DFT results

unmodified TiC (100) surface, ordered monolayer of the thiol C12H26S (R-SH → RS* + ½ H2, R = dodecyl), coverage 3.57 molecules nm⁻², 1 per surface cell by rev-vdW-DF2 (remark: this kind of calculation missed its lab check; such tilts were far too large) => tilt of the tails from the surface normal 53 degrees
4H-SiC(0001), with one OH on each top Si atom, ordered monolayer of the aminosilane C15H36N2Si (O-H* + R-SiMe2(NMe2) → O-SiMe2R* + HNMe2, R = 11-aminoundecyl), 2.44 molecules per nm², 1 per cell by rev-vdW-DF2 (remark: this kind of calculation missed its lab check; on the hexagonally stacked one of this polytype's two terraces; such tilts were far too large) => tilt of the tails from the surface normal 62 degrees
bare tetragonal SrTiO3(001), SrO-ended, ordered monolayer of the amine C8H19N (R-NH2 → RNH2*, R = octyl), coverage 3.3 molecules nm⁻², 1 per surface cell by rev-vdW-DF2 (remark: this kind of calculation missed its lab check; such tilts were far too large) => tilt of the tails from the surface normal 56 degrees
bare wurtzite ZnO(10-10), ordered monolayer of the carboxylic acid C12H22O2 (R-COOH → RCOO* + H*, R = undec-10-enyl, H* on a surface anion), 2.98 molecules per nm², 1 per cell by rev-vdW-DF2 (remark: this kind of calculation missed its lab check; such tilts were far too large) => tilt of the tails from the surface normal 57 degrees
clean tantalum (110) surface, ordered monolayer of the phosphonic acid C10H6F17O3P (R-PO(OH)2 → RPO3* + H2, R = 1H,1H,2H,2H-perfluorodecyl), coverage 2.61 molecules nm⁻², 1 per surface cell by rev-vdW-DF2 (remark: this kind of calculation missed its lab check; such tilts were far too large) => tilt of the tails from the surface normal 51 degrees
clean rhodium (111) surface, ordered monolayer of the alkyne C20H38 (R-C≡CH → RCC* + ½ H2, R = octadecyl), coverage 5.36 molecules nm⁻², 1 per surface cell by rev-vdW-DF2 (remark: this kind of calculation missed its lab check; such tilts were far too large) => tilt of the tails from the surface normal 2 degrees
unmodified AlN (10-10) surface, ordered monolayer of the sulfonic acid C10H5F17O3S (R-SO3H → RSO3* + H*, R = 1H,1H,2H,2H-perfluorodecyl, H* on a surface anion), coverage 3.24 molecules nm⁻², 1 per surface cell by rev-vdW-DF2 (remark: this kind of calculation missed its lab check; such tilts were far too large) => tilt of the tails from the surface normal 37 degrees
clean ruthenium (0001) surface, ordered monolayer of the thiol C18H38S (R-SH → RS* + ½ H2, R = octadecyl), coverage 5.29 molecules nm⁻², 1 per surface cell by rev-vdW-DF2 (remark: this kind of calculation missed its lab check; such tilts were far too large) => tilt of the tails from the surface normal 2 degrees
clean nickel (111) surface, ordered monolayer of the phosphonic acid C12H27O3P (R-PO(OH)2 → RPO3H* + ½ H2, R = dodecyl), coverage 3.85 molecules nm⁻², 1 per surface cell by rev-vdW-DF2 (remark: this kind of calculation missed its lab check; such tilts were far too large) => tilt of the tails from the surface normal 47 degrees
bare NiAl(110), ordered monolayer of the phosphonic acid C8H19O3P (R-PO(OH)2 → RPO3H* + ½ H2, R = octyl), 4.33 molecules per nm², 1 per cell by rev-vdW-DF2 (remark: this kind of calculation missed its lab check; such tilts were far too large) => tilt of the tails from the surface normal 36 degrees
uncovered (110) surface of SnO2 with the rutile structure, ordered monolayer of the amine C12H27N (R-NH2 → RNH2*, R = dodecyl), coverage 2.33 molecules nm⁻², 1 per surface cell by rev-vdW-DF2 (remark: this kind of calculation missed its lab check; sensitive to the slab's thickness; such tilts were far too large) => tilt of the tails from the surface normal 67 degrees
clean (101) facet of anatase-phase TiO2, ordered monolayer of the carboxylic acid C12H22O2 (R-COOH → RCOO* + H*, R = undec-10-enyl, H* on a surface anion), coverage 2.58 molecules nm⁻², 1 per surface cell by rev-vdW-DF2 (remark: this kind of calculation missed its lab check; such tilts were far too large) => tilt of the tails from the surface normal 63 degrees
clean gold (111) surface, ordered monolayer of the sulfonic acid C12H26O3S (R-SO3H → RSO3* + ½ H2, R = dodecyl), coverage 3.43 molecules nm⁻², 1 per surface cell by rev-vdW-DF2 (remark: this kind of calculation missed its lab check; such tilts were far too large; without the herringbone reconstruction) => tilt of the tails from the surface normal 51 degrees
clean iridium (111) surface, ordered monolayer of the phosphonic acid C11H26NO3P (R-PO(OH)2 → RPO3H* + ½ H2, R = 11-aminoundecyl), coverage 5.24 molecules nm⁻², 1 per surface cell by rev-vdW-DF2 (remark: this kind of calculation missed its lab check; such tilts were far too large) => tilt of the tails from the surface normal 29 degrees
Si(111), with one OH on each top Si atom, ordered monolayer of the aminosilane C12H29NSi (O-H* + R-SiMe2(NMe2) → O-SiMe2R* + HNMe2, R = octyl), 2.61 molecules per nm², 1 per cell by rev-vdW-DF2 (remark: this kind of calculation missed its lab check; such tilts were far too large) => tilt of the tails from the surface normal 53 degrees